DFT results

Within r2SCAN with a full core hole, an O atom (neighbours Ga at 1.84 Å (which has 4 O), Zn at 1.89 Å (4 O), In at 2.20 Å (5 O)) in a-InGaZnO4 at a low density of 5.24 g/cm³ (quenched structure 4, no defects, broadening of 1 eV, energy axis shifted so the ZnO peak matches experiment) (remark: not checked against measurements; a learned potential made the glass) is found to have an O K-edge absorption cross section at the 1st of 3 peaks of 0.85 Mb, an O K-edge XAS peak cross-section (peak 2 of 3) of 1.00 Mb and an O K-edge XANES peak cross-section (peak 3 of 3) of 0.54 Mb.